Calculations on a neutral Ti vacancy (site 1 of 2) in ZrTi2VN4 in F222, No. 22 (32-atom simulation cell, with respect to the elemental phases) with PBEsol yield a formation enthalpy of 3.28 eV.
With PET-OMat-S (machine-learned potential), we obtain for MnNi3Ga2 in P-3m1, No. 164 a C44 of 36.45 GPa, a Poisson's ratio (Voigt–Reuss–Hill average) of 0.387, a longitudinal sound speed in the polycrystalline material of 4.868 km s⁻¹, a speed of sound (shear waves, polycrystal) of 2.091 km s⁻¹ and a Debye temperature ΘD from the average sound velocity of 305.1 K.
With HSE06, we obtain for a Li dopant on a Ti site in alpha-Ti2O3 (1/16 substitution) (remark: doubtful: a missing or small moment may come from starting with too little spin, or none) a substitution energy E_sub of 0.69 eV.
Calculations on a Ca dopant on a La site in LaYO3 in Imma, No. 74 (1/6 substitution) with optPBE-vdW yield a net spin magnetization integrated over the cell of 0.906 μB and a maximum spin magnetic moment on a single atom of 0.402 μB.